Calculated properties

Formula & Space group & Functional & Result \\
\hline
Nb1 Si1 Ta2 & No. 82 & the learned potential PET-MAD (at r2SCAN's structures) & MLIP formation energy -0.466 eV atom⁻¹; ΔE vs. the mixture or the other trial (MLIP) 17 meV atom⁻¹; pressure predicted by a machine-learning interatomic potential for the DFT-relaxed cell 0.1 GPa \\
Li2PtH2 & Immm & the learned potential PET-MAD (at r2SCAN's structures) & MLIP formation energy -0.557 eV atom⁻¹; energy above the convex hull of other compositions from a machine-learning potential -30 meV atom⁻¹; pressure predicted by a machine-learning interatomic potential for the DFT-relaxed cell 0.2 GPa \\